Computed values

We ran LAK on r2SCAN geometries on an O atom (bonded to 1 Ga and 2 Zn; 2.96 Å from the defect) at an O vacancy (charge 0; the missing O was bonded to 1 Ga and 3 Zn; nearest metals Zn at 1.7 Å, Zn at 1.8 Å, Zn at 1.9 Å, Ga at 3.0 Å and Zn at 3.2 Å) in a-GaZnO (Ga:Zn = 1:2) (remark: such values missed their lab check; a learned potential made the glass; includes a lasting rearrangement of the glass) and found that its quadrupole coupling C_Q of ¹⁷O is 4.60 MHz. When Pd adatom at a close-packed Au(100) step is calculated with RPBE (remark: the same calculation in r2SCAN+rVV10 missed its lab check on metal adatoms), the adsorption energy at the step's foot, from the free atom (negative if bound) is -2.739 eV. We ran HSE06 on r2SCAN geometries on an O atom (bonded to 2 In and 1 Ga; 3.68 Å from the defect) at interstitial H (charge +1; as a hydroxyl; nearest metals In at 2.4 Å, In at 2.4 Å, In at 2.8 Å, In at 2.9 Å and In at 2.9 Å) in amorphous In-Ga oxide (In:Ga = 3:1) (remark: such values missed their lab check; a learned potential made the glass) and found that its quadrupole coupling C_Q of ¹⁷O is 5.71 MHz. We ran HSE06//r2SCAN+rVV10 on the hydroxylated (111) face of MgO with fluorine in place of 1.1 of the original 13.1 bridge-bonded OH groups per square nanometer (0.92 nm² surface cell) and found that its highest occupied level of the slab's upper half (relative to vacuum) is -4.81 eV and its lowest unoccupied level of the slab's upper half (relative to vacuum) is -0.64 eV. When a surface Co atom (bonded to H and 9 Co, and to Si of the adsorbate; 0.1 Å above the adsorbate-free surface's top heavy atom; one of 2 alike) beside the adsorbed product of the step SiH3(NiPr2) → SiH3* + NiPr2* on bare Co(0001) (coverage 1.19 per nm²) is calculated with PBEsol ΔSCF on r2SCAN+rVV10 geometries (remark: its lab check passed, but had no case like this; its calibration, in a metal, may not carry over; the product may have lower forms; about the mean of a spin-split line), the core-level Co 2p3/2 binding energy (from the Fermi level, calibrated to one measured line) is 778.31 eV. We ran r2SCAN on an O atom (bonded to 1 In and 2 Ga; 2.85 Å from the defect) at an O vacancy (charge 0; the missing O was bonded to 1 In and 2 Ga; nearest metals Ga at 1.5 Å, In at 1.8 Å, Ga at 2.3 Å, Ga at 3.2 Å and Ga at 3.4 Å) in a-InGaO (In:Ga = 1:5) (remark: not checked against measurements; a learned potential made the glass; with the core hole its sign may differ) and found that its initial-state O 1s binding-energy shift (relative to its element's mean in the defect-free film) is 0.59 eV and its initial-state O 1s binding-energy shift (relative to the same atom without the defect) is 0.04 eV. We ran RPBE on B transport along the Σ9 (221)[1-10] symmetric tilt GB in bcc W (remark: the same calculation in r2SCAN missed its lab check) and found that its activation energy including any defect formation (along [1-10]) is 1.24 eV, its activation energy including any defect formation (along [11-4]) is 2.25 eV, its activation energy in the easiest direction minus the bulk's is -0.33 eV and its activation energy in the easiest direction minus the bulk's, plus the segregation energy is -3.55 eV. We ran RPBE//rev-vdW-DF2 on Rh(CH2CHCH2)(CO)2 adsorbed on Al/Rh-terminated RhAl(110) precovered with 2.0 CH2CHCH2 per nm² (1.01 nm² cell) (remark: the same calculation in rev-vdW-DF2 missed its lab check on clean surfaces) and found that its adsorption energy (negative if bound) is -0.71 eV and its change in adsorption energy from the clean surface (positive if weaker) is 0.76 eV.